| crystal | symmetry | system | functional | ionization potential [eV] | experiment |
|---|---|---|---|---|---|
| chalcostibite CuSbS2 (100) surface | - | 12.0 Å thick | r2SCAN | 5.10 | CuSbS2 (Pnma): ionisation energy = 4.98 eV (thermally treated, after in vacuo surface cleaning, residual Na and oxide, XPS) |
| In2GaAl2P5 | Cm | (010) surface, 7.9 Å film | HSE06@PBE | 5.95 | - |
| NaLiSiH6 (110) surface | #216 | 5.0 Å thick | LDA | 4.91 | - |
| GaAlNP (11-20) surface | #156 | 3.5 Å thick | PBEsol | 5.67 | - |
| ordered InAs0.5Sb0.5 (100) surface | #31 | 9.1 Å thick | PBE+D4 | 4.66 | - |
| ordered ZrSe0.5S1.5 | - | two-dimensional structure | PBE | 6.16 | - |
| Al5P3As2 | Imm2 | (100) surface, 7.9 Å film | RPBE | 5.54 | - |
| BaSnS2 | - | (010) surface slab, ~12 Å thick, outermost Ba replaced by Pb | r²SCAN+rVV10 | 5.11 | - |
| YScN2 | P4/mmm | (110) surface, 7.0 Å film | PBE | 3.09 | - |
| Sn | P63/mmc | (0001) surface, 3.8 Å film, hydrogen-capped | RPBE | 4.80 | - |
| ordered Mg0.5Cd0.5Se (110) surface | #122 | 12.7 Å thick | r2SCAN | 6.34 | - |
| ordered Ge0.5Si0.5O2 (010) surface | #65 | 12.3 Å thick | PBE | 7.76 | - |
| ordered CuIn0.5Al0.5O2 (010) surface | #12 | 4.6 Å thick | WC | 4.92 | - |
| α-quartz SiO2 | P3221 | (0001) surface, 9.2 Å film | PBEsol | 8.39 | SiO2 (amorphous): ionisation energy = 9.4 eV |
| BiSb3Te6 | - | two-dimensional structure | HSE06 | 5.13 | - |
| PbSnTe2 (110) surface | #123 | 19.4 Å thick | PBE | 4.30 | - |
| Ag2HgSiTe4 (100) surface | #121 | 12.6 Å thick | HSEsol | 5.90 | - |
| HfSSe | - | two-dimensional structure | HSE06 | 6.36 | - |
| MgZnO2 | R3m | (11-20) surface, 8.1 Å film | BLYP | 5.27 | - |
| Cs2PdF6 (110) surface | #225 | 6.3 Å thick | PBE | 7.03 | - |
| InGaNAs | P3m1 | (11-20) surface, 3.7 Å film | PBE+D3(BJ) | 5.21 | - |
| SnSi3 | P2/m | (100) surface, 22.8 Å film, hydrogen-capped | PBEsol | 4.28 | - |
| ZnSnN2 (11-20) surface | #160 | 5.1 Å thick | PBE | 5.25 | - |
| rock-salt PbS (001) surface | - | 8.9 Å thick | PBEsol | 4.42 | PbS (Fm-3m): ionisation energy = 5 eV (photoemission threshold) |